At the r2SCAN level, rock-salt TiN (space group Fm-3m) (+1.5% biaxial strain in the (001) plane) shows a DOS within ~0.2 eV of EF of 0.420 states/eV per atom, a Fermi velocity averaged over the Fermi surface of 7.079 10⁵ m/s, a direction-averaged Drude plasma frequency of 7.689 eV, an ab-plane unscreened plasma frequency of 7.617 eV, a bare c-axis plasma frequency ωp,c of 7.832 eV and an orientation-averaged ρλ product of 6.126 10⁻¹⁶ Ω m². When unstrained TiN (Fm-3m) is measured, the plasma energy is 7 eV.
According to r2SCAN, Ru2NiAl3 (space group P-3m1) (+1.5% isotropic strain within the (0001) plane) has a DOS within ~0.2 eV of EF of 0.223 states/eV per atom, an E_strained − E_unstrained of 7.623 meV atom⁻¹ and an average of the two in-plane principal stresses (tension taken as positive) of 6.251 GPa.
At the PBEsol level, Sc2ZrGa (space group Pmm2) (remark: without LO-TO splitting) shows a highest Γ-point phonon frequency of 244 cm^-1.
At the r2SCAN level, TiTaMo2 (space group F-43m) shows a density of 10.74 g cm⁻³, a mean nearest-neighbour distance of 2.764 Å, a lattice constant a of 6.384 Å and a ⟨d⟩ from the Mo site to its 8 NNs of 2.764 Å.
At the r2SCAN level, Sr2CaMg6N6 (space group P-31m) shows an electron effective mass of 0.23 mₑ.
At the PBEsol level, MgTl2Se4 (space group P-42m) shows a calculated direct band gap of 0.231 eV.
At the LDA level, In4NSb2As (space group Cm) shows an E_f of -0.01 eV per atom.
According to HSE06, AlMoPt6 (space group P4/mmm) has a DOS within ~0.2 eV of EF of 0.530 states/eV per atom.
According to PBEsol, Pb2Ti3O8 (space group C2/m) (remark: without LO-TO splitting) has a highest Γ-point phonon frequency of 661 cm^-1.
At the PBEsol level, Mo2Sn3Sb (space group Fmm2) shows a DOS within ~0.2 eV of EF of 0.503 states/eV per atom.
At the M11 level, half-Heusler LiZnAs ([110] axis strained uniaxially by -1%) shows a calculated direct band gap of 5.853 eV. In the lab, unstrained LiZnAs (F-43m) shows a band gap of 1.51 eV.
At the WC level, ordered NaAl0.5Ga0.5S2 (space group I-42m) shows a calculated direct band gap of 3.085 eV.